DFT results

According to DFT (r2SCAN), Hf2TaIr (space group P4/mmm, No. 123) has an ε2^inter(0.5 eV) of 85, an ε2^inter(0.75 eV) of 61, an ε2^inter(1 eV) of 42, an ε2^inter(1.25 eV) of 33, an ε2^inter(1.5 eV) of 28 and an ε2^inter(2 eV) of 15. According to r²SCAN+rVV10, C14H16N2O3 (space group P-1, No. 2) has a C–H nearest-neighbor distance of 1.08 Å, a C–O nearest-neighbor distance of 1.22 Å, a C–N nearest-neighbor distance of 1.32 Å, a minimum C–C interatomic distance of 1.37 Å and a minimum N–N interatomic distance of 1.37 Å. At the DFT (r2SCAN) level, KOsF8 (space group P4/nmm) shows a m*h,∥c of 33 m₀. According to r²SCAN shifted to the HSE06 gap, Pb6CdTeO10 (space group C2221, No. 20) has a na(589 nm) of 2.41, a refractive index at 589 nm for light polarized along b of 2.44 and an index of refraction along c at a wavelength of 589 nm of 2.45. At the r²SCAN+U shifted to the HSE06 gap level, TlMnCl3 (space group Pnma, No. 62) shows a direct absorption onset at α = 1 μm⁻¹ of 5.39 eV, a calculated absorption edge offset above Eg of 0.14 eV, a direct absorption onset at α = 10 μm⁻¹ of 5.57 eV, an absorption coefficient at 589 nm from direct transitions of 0.00 per μm and an ideal solar cell efficiency for a 0.5 μm thick absorber with direct absorption only of 0.0 %. According to r²SCAN+U+rVV10, TlFeBr5 (space group P-1, No. 2) has a formation energy of -0.62 eV/atom. At the DFT (r2SCAN) level, Mg4Rh3Au (space group R-3m) shows a reflectance (λ = 450 nm) of 54 %, a reflectance (λ = 550 nm) of 63 %, a reflectance (λ = 633 nm) of 64 % and a reflectance (λ = 650 nm) of 64 %. According to r²SCAN+U, Fe2PaVO8 (space group I-4m2) has a formation energy of -2.24 eV/atom. At the r²SCAN+U shifted to the HSE06 gap level, Sr2CrO4 (space group P21/m, No. 11) shows a direct absorption onset at α = 1 μm⁻¹ of 3.51 eV, a calculated absorption edge offset above Eg of 0.02 eV, a direct absorption onset at α = 10 μm⁻¹ of 3.56 eV, an absorption coefficient at 589 nm from direct transitions of 0.00 per μm and an ideal solar cell efficiency for a 0.5 μm thick absorber with direct absorption only of 1.2 %. According to DFT (r2SCAN), Mg3Pd12Pt (space group P4/mmm) has a real part of the dielectric constant at a wavelength of 633 nm of -12 and an imaginary part of the relative permittivity at 633 nm of 16. According to DFT (r2SCAN), Ca3Au2Ga9 (space group Immm, No. 71) has a plasma energy of 3.84 eV, a √⟨v_F²⟩ of 6.84 ×10⁵ m/s, a figure of merit ρ0λ of 24.5 ×10⁻¹⁶ Ω m², a ħω_p,min of 3.11 eV, a highest plasma frequency ωp in any direction of 4.51 eV and a ρλ along the most favorable axis of 18.6 ×10⁻¹⁶ Ω m². At the r²SCAN+rVV10 level, Fr5BrF4 (space group C2/m, No. 12) shows an energy above the hull (EAH) of 50 meV per atom, a mass density of 6.56 g/cm3 and a ΔHf (incl. SOC) of -2.616 eV/atom. According to DFT (r2SCAN), YHf3 (space group P63/mmc, No. 194) has an occupation n_4d per Y atom of 2.3, a normalized first moment of the occupied Y 4d projected density of states about EF of -1.50 eV, an occupation n_5d per Hf atom of 3.0 and a normalized first moment of the occupied Hf 5d projected density of states about EF of -1.35 eV. According to DFT (r2SCAN), Zr5BBi3 (space group P63/mcm, No. 193) has a ρ × λ (worst axis) of 50.8 ×10⁻¹⁶ Ω m². At the DFT (r2SCAN) level, SrMgB2O5 (space group P21/c, No. 14) shows a Pugh's ductility index (B/G) of 2.30, a vl of 6.34 km/s, a transverse sound velocity of 3.32 km/s, an average speed of sound of 3.72 km/s, a Debye temperature θD of 494 K and a lower limit of lattice thermal conductivity of 1.4 W/(m K). According to DFT (r2SCAN), Zr2CTe (space group R3m) has an occupation n_4d per Zr atom of 3.0, an occupation n_2p per C atom of 3.3, a normalized first moment of the occupied C 2p projected density of states about EF of -3.47 eV, an occupation n_5s per Te atom of 1.7, a normalized first moment of the occupied Te 5s projected density of states about EF of -12.58 eV and an occupation n_5p per Te atom of 4.4.